Computed values

At the r²SCAN with a full core hole level, an O atom (neighbours In at 2.08 Å (which has 5 O), In at 2.09 Å (5 O), In at 2.24 Å (6 O); 2.63 Å from the defect) at an O vacancy (charge +2; the missing O was bonded to 2 In and 1 Ga; nearest metals Ga at 2.1 Å, In at 2.3 Å, In at 2.4 Å, In at 3.4 Å and In at 3.6 Å) in amorphous In-Ga-O with In:Ga = 2:1 (remark: such values missed their lab check; a learned potential made the glass) shows an O K-edge absorption onset shift relative to the same atom without the defect of -1.03 eV and an O K-edge absorption centroid shift relative to the same atom without the defect of -0.35 eV.
According to DD-PBE0 on HSE06 geometries, silicon-site calcium (Ca(Si)) in 4H-SiC (P63mc, #186) (4H, Si(k) site, q = +1, S = 3/2, approx. Cs symmetry) (remark: a state with opposed spins is lower; the ground state is unsure) has a total spin population on the C atoms of 2.67 electrons, a total spin population on the Ca atoms of 0.22 electrons and a total spin population on the Si atoms of 0.11 electrons.
At the r²SCAN level, substitutional Ta on the Ti site in amorphous TiB2 (sample mean, one value per site) (remark: not checked against measurements; a learned potential made the glass; sites were chosen for an easy hop of the host's atom) shows an E_bind to an adjacent Ti vacancy (> 0 for attraction) of 0.06 eV, a vacancy-mediated migration barrier into an adjacent Ti vacancy of 2.29 eV and a ΔQ relative to Ti self-diffusion (ΔEm − Eb, vacancy mechanism, Eb > 0 for attraction) of 0.52 eV.
At the rev-vdW-DF2 level, ethylcyclopentadienyl elimination from surface-bound Al(N(CH3)2)2(EtCp) to Al(N(CH3)2)2* + EtCp* on the Al/Ru-terminated (110) surface of RuAl (remark: this method missed its lab check) shows an ETS − E(gas-phase reactant) of -3.42 eV.
At the HSE06 on r²SCAN+rVV10 geometries level, a free-standing ZrO2 slab (parent phase: non-polar orthorhombic Pbcn, orientation: (010), cation layers: 6) (indexed with a = 5.0 Å, b = 5.6 Å, c = 5.2 Å, coverage of 2 H2O per 26 Å² on each surface) (remark: not checked against measurements; the Pbcn crystal isn't quite a minimum; it may have no barrier to the lower form; sensitive to the arrangement of H; only metastable; the k-mesh can miss a band edge) shows an E_vac − E_CBM(bulk) averaged over both faces of 0.80 eV.
According to HSE06, the complex formed by oxygen-site nitrogen and oxygen-site sulfur (N(O)–S(O)) in wurtzite ZnO (charge +2, spin 1/2, about C1 symmetry, nucleus: S with 1 N at 1.67 Å and 3 Zn at 2.33 to 2.38 Å, part of the defect, 1.67 Å from the atom with the most spin) has a ³³S NQCC of 31.2 MHz, a quadrupole asymmetry parameter of 0.85, a Voronoi spin population of the atom of 0.339 electrons, a s-projected spin magnetization within the atom's PAW sphere of 0.006 electrons, a p contribution to the site's PAW-sphere spin magnetisation of 0.203 electrons and an integrated d spin density inside the atomic PAW sphere of 0.008 electrons.
At the HSE06 on r²SCAN+rVV10 geometries level, aluminum and fluorine co-doped monoclinic Hf0.5Zr0.5O2 (P21/c) with cation-site and anion-site dopant fractions of 6.25% and 3.12% respectively (unstressed, disorder represented by a single Hf15Zr15Al2O62F2 quasirandom cell) (remark: not checked against measurements) shows a ΔE vs. Pca2_1 of -65.5 meV per formula unit.
At the ωB97M-V//r²SCAN+rVV10 level, the ligand transfer F* + Zn(C2H5)2 → C2H5* + ZnF(C2H5), which hands C2H5 to a top Al atom (originally bonded to 5 F) on five-coordinate site of α-AlF3(01-12) (lateral cell area of 1.92 nm²) (remark: not checked against measurements) shows a pre-reaction adsorption energy, negative for a bound state of -1.32 eV, a ΔE_rxn (separated reactants → adsorbed products, before desorption) of -0.72 eV and a ΔEr between separated reactants and separated products, surface in its lowest-lying structure found of 1.29 eV.
According to r²SCAN+rVV10, the etch step (*Si)GeF3 → *SiF + GeF2(g) (GeF2 leaving; once the site has reacted with 2 F2; Ge in place of the reacting Si atom) on Si(100)(2×1)-F, one F atop each dimer atom (lateral cell area of 1.18 nm²) has a ZPVE correction to the reaction barrier of -0.03 eV and a zero-point correction to the reaction energy to the separated products of -0.05 eV.
According to LAK on r²SCAN geometries, ZnTe (F-43m) with Cl on 6.25% of the Te sites (1.1×10²¹ cm⁻³) (periodic array of neutral dopants, at the undoped r2SCAN+rVV10 lattice, no spin-orbit coupling) (remark: not checked against measurements) has a dopant scattering strength for electrons 0.39 eV from the band edge at scattering vector 1.03 Å⁻¹, as rms matrix element times cell volume of 110 eV Å³.
At the HSE06 (partly with r²SCAN force constants) + T-matrix and Boltzmann transport level, the cobalt interstitial (Co(i)) in wurtzite AlN (charge state +1, 2 unpaired electrons, free-carrier scattering neglected, directionally averaged) (remark: the same calculation in r2SCAN missed its lab check on dopants that give free carriers; the defect's scattering is probably a little low; leaves out scattering by the defect's spin or reorientation) shows a critical defect concentration for a 10% drop in κL at 300 K of 5.6e+18 cm⁻³ and a critical defect concentration for a 50% drop in κL at 300 K of 8e+19 cm⁻³.
At the HSE06 on r²SCAN geometries level, a Zn atom (bonded to 3 O; to 4 O without the defect; 1.80 Å from the defect) at an O vacancy (charge 0; the missing O was bonded to 4 Zn; nearest metals Zn at 1.6 Å, Zn at 1.7 Å, Zn at 1.8 Å, Zn at 1.8 Å and Ga at 3.5 Å) in amorphous In-Ga-Zn oxide (In:Ga:Zn = 1:1:4) (remark: such values missed their lab check; a learned potential made the glass) shows a ⁶⁷Zn quadrupole coupling constant (C_Q) of 9.1 MHz.
According to CCSD(T)//ωB97X-D3(BJ), the gas-phase dissociative electron attachment e⁻ + Co(CO)(NO)(N2) → Co(CO)(N2)⁻ + NO (remark: not checked against measurements; some of this molecule's thresholds have a large triples correction) has a thermochemical threshold Eth(0 K) of 1.22 eV.
At the HSE06 level, defect complex of an oxygen vacancy and an added nitrogen atom near the a-HfO2/a-InGa3Zn2O8 heterointerface (depth in a-HfO2 = 0.2 Å, relative to interface 1) (remark: one site in one model; includes a wider rearrangement of the stack; a lower structure may be missing; not checked against measurements) shows a reaction energy of passivation with N2 as the atomic reservoir, EF at midgap of amorphous InGa3Zn2O8 (negative if exothermic) of -0.93 eV and a ΔE of the reaction defect + NH3 → passivated defect + 3/2 H2 at EF = midgap of amorphous InGa3Zn2O8 (ΔE < 0 exothermic) of 0.18 eV.
At the PBEsol ΔSCF on r²SCAN+rVV10 geometries level, a C atom (in C10H10O3Sc; bonded to H and 2 C; C-C 1.35 to 1.47 Å) of the adsorbed product of the step O-Sc(C5H5)2* + O3 → O-Sc(C5H5)(C5H5O3)* (earlier: ScCp3 binds at O-H and loses Cp as CpH) on α-cristobalite SiO2(101) with 4.9 single silanols per nm² (coverage 0.61 per nm²) (remark: its lab check passed, but had no case like this; the product may have lower forms) shows a C 1s core-level binding energy (CLBE, from the surface's pre-adsorption vacuum level, aligned to one measured peak) of 289.91 eV.
According to ωB97M-V/SMD//B3LYP-D4, the sixth transition state in the aqueous cleavage of the Si-N bond of Si(NH2)2(OH)-N(SiH3)2 (a cluster model of silicon nitride) by HF with H3PO4 (3 further explicit waters, etchant at 1 mol/L, its parts already together, associative path; at this point: 2 H transfers) has a bond order (Wiberg) of the Si–N linkage to the departing fragment of 0.57, a charge of the central Si in Knizia's intrinsic atomic orbital scheme of 1.78 e and an IAO-derived partial atomic charge on the N being displaced of -1.28 e.
At the transition-state theory with Eckart tunneling on r²SCAN-D4//ωB97X-D3(BJ) level, the gas-phase ligand-exchange reaction TaH(CH3)3Cl + SiH4 → TaH2(CH3)3 + SiH3Cl (remark: not checked against measurements) shows a log₁₀ of the rate coefficient in cm³ molecule⁻¹ s⁻¹ at 100 °C in the high-pressure limit of -25.7, a log₁₀ of the rate coefficient in cm³ molecule⁻¹ s⁻¹ at 200 °C in the high-pressure limit of -23.2, a log₁₀ of the rate coefficient in cm³ molecule⁻¹ s⁻¹ at 300 °C in the high-pressure limit of -21.5 and a log₁₀ of the rate coefficient in cm³ molecule⁻¹ s⁻¹ at 400 °C in the high-pressure limit of -20.3.
According to r²SCAN+rVV10, the reaction Ge-Ge + HF → Ge-F + H-Ge of one molecule with one Ge-Ge bond in amorphous GeSe (at one 2.5 Å bond picked for a low product, with the attacked Ge bonded to 3 Se and 1 Ge, and the leaving Ge to 4 Ge at angles of 82°, 107° and 112° to the bond, at the transition state) (remark: a learned potential made the glass) has an attacked-Ge Bader charge of 1.10 e, a net atomic charge of the leaving Ge from Bader analysis of -0.10 e, a QTAIM charge of the molecule's F atom of -0.74 e and a net atomic charge of the transferred H from Bader analysis of 0.48 e.
At the RPBE on r²SCAN geometries level, vacancy-mediated molybdenum diffusion in HfC (Fm-3m, #225) (Hf-site species + V_Hf pair, chemical-potential range cut off by elemental precipitation or spontaneous vacancies, stability against other compounds not imposed) (remark: the same calculation in r2SCAN missed its lab check; a lower path may be missing; diffusion in real samples may be far faster) shows a Hf-rich activation energy for diffusion via equilibrium vacancies of 12.01 eV and a C-rich activation energy for diffusion via equilibrium vacancies of 10.89 eV.
At the ωB97M-V/SMD//B3LYP-D4 with no outer waters level, the aqueous conversion of [Ce(C2H3O3)(H2O)7]²⁺ (dodecahedral, doublet, ligand bound by 1 carboxyl O, protonated at alcohol O) to [Ce(C2H3O3)(H2O)8]²⁺ (capped square antiprismatic, doublet, ligand bound by 1 carboxyl O, protonated at alcohol O) (balanced by liquid water; ligand, in any protonation state: glycolate) (remark: not checked against measurements) shows a change in standard Gibbs free energy at 25 °C of 11.8 kJ/mol.
At the r²SCAN level, an O atom (bonded to 1 In and 3 Zn; 3.00 Å from the defect) at an O vacancy holding one H (charge -1; as H on metal; the missing O was bonded to 2 In and 2 Zn; nearest metals In at 2.0 Å, Zn at 2.0 Å, In at 2.1 Å, Zn at 2.3 Å and Ga at 3.4 Å) in amorphous indium gallium zinc oxide with an atomic ratio of In:Ga:Zn = 2:1:2 (remark: such values missed their lab check; a learned potential made the glass; it may ionize in a larger cell; metals trap two of the electrons, and in HSE06 such forms are almost never as stable as charge +1) shows a ¹⁷O NMR quadrupolar coupling parameter C_Q of 1.31 MHz and a η (EFG) of 0.79.
According to PBEsol on r²SCAN geometries, Sn migration by the vacancy mechanism in Ta2AlC (P63/mmc) (on Al's site, paired with a vacancy of Al) (remark: the same calculation in r2SCAN missed its lab check) has a Q at fixed vacancy concentration of 0.40 eV.
At the HISS level, Ba on Hf's site next to a vacancy of O in monoclinic HfO2 (P21/c) (on the O site with 3 Hf neighbours at a mean 2.08 Å, net spin 1 μB at charge +1 and 0 μB at charge 0) (remark: one charge is never the lowest (negative U); such values missed their lab check) shows a full width at half maximum of the emission band at 0 K for electron capture at charge +1 of 0.59 eV.
According to r²SCAN, an unsupported (111) film with a thickness of 0.87 nm, made of TiSi2 (Fddd, #70) (axes labelled so that a is shortest and c longest, 14-layer slab, both surfaces Si-terminated, cut plane 0.28 Å above the next Si layer, 4.4 O atoms/nm² in an ordered overlayer on the upper surface) (remark: partly reconstructed from the ideal cut) has a relaxed interlayer distance between layers 1 and 2 from the top of 0.106 angstrom, a relaxed interlayer distance between layers 2 and 3 from the top of 1.044 angstrom and a relaxed interlayer distance between layers 3 and 4 from the top of 0.323 angstrom.
According to r²SCAN+rVV10, one Ne atom in a-LaAlO3 (static geometry at the minimum-energy site of one simulation cell, centre 2.54 Å from the closest atom of the guest-free glass, closest contact Ne···O = 2.65 Å) (remark: a learned potential made the glass) has a highest harmonic vibrational wavenumber of the guest in the rigid glass of 200 cm^-1, a 2nd highest harmonic frequency from the guest-only partial Hessian of 140 cm^-1 and a rigid-host harmonic frequency ω of guest mode 3 (in descending order of frequency) of 130 cm^-1.
According to TASK on r²SCAN+rVV10 geometries, a short-circuited Ru(0001)/HfO2(111)/Ru(0001) capacitor with a polar Pca2_1 film (6 cation planes thick, hcp Ru strained to fit the film, abrupt single-domain model, polarization counted from cubic fluorite, with 1 O added for each outermost cation at its top interface, at the bottom electrode) (remark: the same calculation in r2SCAN+rVV10 missed its lab check; includes any change in the interface's bonding) has an n-type SBH difference between polarization states (away from minus toward the electrode) of -0.18 eV.
According to r²SCAN, a Ga atom (neighbours O at 1.83, 1.88, 2.08 and 2.25 Å; H at 1.66 Å; nearest metal In at 3.09 Å; 1.66 Å from the defect) at an O vacancy holding one H (charge +1; as H on metal; the missing O was bonded to 2 In and 1 Ga; nearest metals Ga at 1.8 Å, In at 2.1 Å, In at 2.6 Å, In at 3.2 Å and In at 3.7 Å) in amorphous In-Ga-Zn oxide (In:Ga:Zn = 3:1:1) (remark: not checked against measurements; a learned potential made the glass; without the cell's charged background, about 0.2 eV higher per unit of positive charge; with the core hole its sign may differ) has a ΔEB(Ga 1s, initial state) with respect to the pristine-film Ga average of 0.82 eV and a Ga 1s binding energy shift without final-state effects, relative to the same atom in the absence of the defect of 0.65 eV.
At the r²SCAN+rVV10 level, the band of the symmetric Hf-Cl stretch of Cl bonded to Hf (one mode per cell) at the reacting site after the step HfCl4 → HfCl3* + Cl* on adsorbate-free (001) face of monoclinic-phase WO3 (lateral cell size 1.1 nm²) (remark: such values missed their lab check in r2SCAN+rVV10; the product may have lower forms; less sure, as it couples to atoms that were held) shows a harmonic normal-mode frequency of 391 cm^-1.
According to HSE06 ΔSCF, a Si atom (bonded to 4 O at 1.60 to 1.68 Å; 4.1 Å from the defect's centre; 0.9 Å into the amorphous SiO2 from the SiO2/Hf0.5Zr0.5O2 interface nearest the channel's lower face) at interstitial H (charge +1; 1.2 Å into the amorphous SiO2 from the SiO2/Hf0.5Zr0.5O2 interface nearest the channel's lower face) in a stack of Hf0.5Zr0.5O2/SiO2 gate stack on Si(001) (remark: atoms' shifts narrowly missed their lab check; one small model of the interface; the frozen core made Si's shifts 12% too large in test molecules; includes this model's interface dipole) has a ΔEB(Si 2p) referenced to the mean EB inside the Si without the defect of 4.20 eV.
At the binary-encounter-Bethe (BEB) theory on G0W0 levels//ωB97X-D3(BJ) level, gaseous HfCp(OH)2 (name: (cyclopentadienyl)dihydroxohafnium) (remark: not checked against measurements) shows a total electron-impact ionization cross section at 8 eV of 0.634 Å², a total electron-impact ionization cross section at 10 eV of 1.41 Å², a total electron-impact ionization cross section at 12 eV of 2.57 Å², a total electron-impact ionization cross section at 15 eV of 5.11 Å², a total electron-impact ionization cross section at 20 eV of 9.54 Å² and a total electron-impact ionization cross section at 30 eV of 15.7 Å².
According to r²SCAN, a Zn atom (bonded to 4 O and 1 H; to 4 O without the defect; 1.72 Å from the defect) at interstitial H (charge -1; as H on metal; nearest metals Zn at 1.7 Å, Zn at 1.7 Å, Zn at 3.1 Å, Zn at 3.1 Å and Zn at 3.3 Å) in amorphous indium gallium zinc oxide with an atomic ratio of In:Ga:Zn = 1:3:6 (remark: not checked against measurements; a learned potential made the glass; usually not the lowest form at this charge; without the cell's charged background, about 0.2 eV higher per unit of positive charge; with the core hole its sign may differ) has a ΔEB(Zn 1s, initial state) with respect to the pristine-film Zn average of 0.02 eV and a Zn 1s binding energy shift without final-state effects, relative to the same atom in the absence of the defect of -0.04 eV.
According to r²SCAN on r²SCAN+rVV10 geometries, a surface O atom (bonded to 2 Al, and to Ga of the adsorbate; 0.2 Å below the adsorbate-free surface's top heavy atom) beside reacted GaMe3 (split into C2H6Ga (on O) and CH3 (on Al)) on pristine surface of amorphous Al2O3 (adsorbed at an areal density of 0.90/nm²) (remark: one small patch, and a learned potential made the glass; other products may be lower) has a ground-state q_Bader(O) of -1.54 e and a Bader charge on core-ionised O, counting the hole's positive charge of -0.89 e.